Computed values

crystal, case, functional, remark, result
amorphous oxide of Ga and Zn in the atomic ratio 5:1, "Zn atom (bonded to 5 O; to 4 O without the defect; 3.92 Å from the defect) at interstitial H (charge -1; as H on metal; nearest metals Ga at 1.5 Å, Ga at 2.4 Å, Ga at 2.6 Å, Ga at 3.0 Å and Ga at 3.1 Å)", LAK on r2SCAN geometries, "such values missed their lab check; a learned potential made the glass; usually not the lowest form at this charge; the sign means little, as η is near 1", QCC C_Q for Zn-67 -31.7 MHz
amorphous In-Zn oxide (In:Zn = 1:5), "Zn atom (bonded to 4 O at 1.88 to 1.97 Å), defect-free, quenched sample 4", DFT-r2SCAN, such values missed their lab check; a learned potential made the glass, QCC C_Q for Zn-67 -11.4 MHz; ηQ 0.34
a-InGaZnO (In:Ga:Zn = 3:1:2), "Zn atom (bonded to 4 O; 3.96 Å from the defect) at an O vacancy with one H 4.0 Å away (charge -1; as H on metal; the missing O was bonded to 2 In and 2 Zn; the metals nearest to the vacant site are In at 1.3 Å, In at 1.7 Å, In at 2.8 Å, Zn at 3.8 Å and Ga at 3.8 Å)", DFT-r2SCAN, "such values missed their lab check; a learned potential made the glass; metals trap two of the electrons, and in HSE06 such forms are almost never as stable as charge +1", QCC C_Q for Zn-67 30.3 MHz; ηQ 0.86
amorphous InGaZnO4 (cooled at 270 K/ps), "Zn atom (neighbours O at 1.93, 1.96, 2.17 and 2.38 Å; H at 1.66 Å; nearest metal In at 2.65 Å; 1.66 Å from the defect) at an O vacancy with one H 3.0 Å away (charge -1; as H on metal; the missing O was bonded to 1 In, 1 Ga and 1 Zn; the metals nearest to the vacant site are Zn at 1.6 Å, In at 2.0 Å, Ga at 2.5 Å, Zn at 3.1 Å and Zn at 3.5 Å)", HSE06 on r2SCAN geometries, "such values missed their lab check; a learned potential made the glass; it may ionize in a larger cell; metals trap two of the electrons, and in HSE06 such forms are almost never as stable as charge +1; includes a lasting rearrangement of the glass", QCC C_Q for Zn-67 44.4 MHz; ηQ 0.38
amorphous In-Ga-Zn oxide (In:Ga:Zn = 1:2:1), "Zn atom (bonded to 4 O at 1.94 to 2.06 Å), defect-free, quenched sample 7", DFT-r2SCAN, such values missed their lab check; a learned potential made the glass, QCC C_Q for Zn-67 17.2 MHz; ηQ 0.71
a-InGaZnO (In:Ga:Zn = 2:1:3), "Zn atom (bonded to 4 O; 2.48 Å from the defect) at an O vacancy holding two H (charge +2; as one H on metal and a hydroxyl; the missing O was bonded to 3 In and 1 Zn; nearest metals In at 2.0 Å, Zn at 2.3 Å, In at 2.4 Å, In at 2.8 Å and Zn at 2.8 Å)", DFT-r2SCAN, such values missed their lab check; a learned potential made the glass, QCC C_Q for Zn-67 17.5 MHz; ηQ 0.89
a-InGaZnO (In:Ga:Zn = 1:3:6), "Zn atom (bonded to 3 O and 1 H; to 4 O without the defect; 1.72 Å from the defect) at an O vacancy holding two H (charge +2; as one H on metal and a hydroxyl; the missing O was bonded to 1 Ga and 3 Zn; nearest metals Ga at 1.6 Å, Zn at 2.1 Å, Zn at 2.1 Å, Zn at 2.6 Å and In at 3.4 Å)", HSE06 on r2SCAN geometries, such values missed their lab check; a learned potential made the glass, QCC C_Q for Zn-67 -24.8 MHz
amorphous oxide of In and Zn in the atomic ratio 1:2, "Zn atom (bonded to 4 O at 1.97 to 2.11 Å), defect-free quenched configuration #5", DFT-r2SCAN, such values missed their lab check; a learned potential made the glass, QCC C_Q for Zn-67 16.1 MHz; ηQ 0.73
a-InGaZnO (In:Ga:Zn = 2:3:1), "Zn atom (bonded to 4 O; 3.46 Å from the defect) at interstitial H (charge +1; as a hydroxyl; nearest metals In at 2.5 Å, In at 2.6 Å, In at 2.8 Å, In at 2.9 Å and Ga at 3.1 Å)", HSE06 on r2SCAN geometries, such values missed their lab check; a learned potential made the glass, QCC C_Q for Zn-67 -34.3 MHz
amorphous oxide of Ga and Zn in the atomic ratio 1:2, "Zn atom (bonded to 5 O; to 4 O without the defect; 3.00 Å from the defect) at an O vacancy (charge +2; the missing O was bonded to 4 Zn; nearest metals Zn at 1.9 Å, Zn at 2.1 Å, Zn at 2.4 Å, Zn at 3.0 Å and Zn at 3.3 Å)", LAK on r2SCAN geometries, such values missed their lab check; a learned potential made the glass, QCC C_Q for Zn-67 -24.0 MHz
a-InGaZnO (In:Ga:Zn = 3:1:1), "Zn atom (bonded to 4 O; 2.15 Å from the defect) at an O vacancy (charge +2; the missing O was bonded to 2 In and 2 Zn; nearest metals Zn at 2.1 Å, In at 2.2 Å, In at 2.4 Å, Zn at 3.1 Å and In at 3.8 Å)", HSE06 on r2SCAN geometries, such values missed their lab check; a learned potential made the glass, QCC C_Q for Zn-67 27.2 MHz
amorphous oxide of Ga and Zn in the atomic ratio 1:1, "Zn atom (bonded to 5 O; to 4 O without the defect; 2.64 Å from the defect) at interstitial H (charge -1; as a hydroxyl; nearest metals Zn at 2.4 Å, Ga at 2.4 Å, Zn at 2.4 Å, Zn at 2.6 Å and Ga at 3.2 Å)", DFT-r2SCAN, "such values missed their lab check; a learned potential made the glass; metals trap two of the electrons; includes a lasting rearrangement of the glass; the sign means little, as η is near 1", QCC C_Q for Zn-67 15.4 MHz; ηQ 0.93
a-InGaZnO (In:Ga:Zn = 1:3:2), "Zn atom (bonded to 5 O at 1.97 to 2.27 Å), defect-free quenched configuration #6", HSE06 on r2SCAN geometries, such values missed their lab check; a learned potential made the glass, QCC C_Q for Zn-67 22.8 MHz
amorphous oxide of Ga and Zn in the atomic ratio 1:5, "Zn atom (bonded to 4 O; 3.95 Å from the defect) at interstitial H (charge -1; as a hydroxyl; nearest metals Zn at 2.2 Å, Zn at 2.3 Å, Zn at 2.3 Å, Zn at 2.4 Å and Zn at 2.5 Å)", DFT-r2SCAN, "such values missed their lab check; a learned potential made the glass; it may ionize in a larger cell; metals trap two of the electrons, and in HSE06 such forms are almost never as stable as charge +1", QCC C_Q for Zn-67 21.2 MHz; ηQ 0.36
amorphous oxide of In and Zn in the atomic ratio 1:1, "Zn atom (bonded to 4 O; 2.84 Å from the defect) at interstitial H (charge -1; as H on metal; nearest metals Zn at 1.6 Å, In at 2.0 Å, In at 2.7 Å, Zn at 2.7 Å and Zn at 2.8 Å)", LAK on r2SCAN geometries, such values missed their lab check; a learned potential made the glass; usually not the lowest form at this charge; includes a lasting rearrangement of the glass, QCC C_Q for Zn-67 23.0 MHz
a-InGaZnO (In:Ga:Zn = 1:1:4), "Zn atom (neighbours O at 1.94, 2.03 and 2.04 Å; H at 1.69 Å; nearest metal Zn at 2.67 Å; 1.69 Å from the defect) at an O vacancy holding one H (charge +1; as H on metal; the missing O was bonded to 1 In and 3 Zn; nearest metals Zn at 1.8 Å, Zn at 1.8 Å, Zn at 2.0 Å, In at 2.4 Å and Ga at 3.6 Å)", LAK on r2SCAN geometries, such values missed their lab check; a learned potential made the glass, QCC C_Q for Zn-67 -16.2 MHz; ηQ 0.38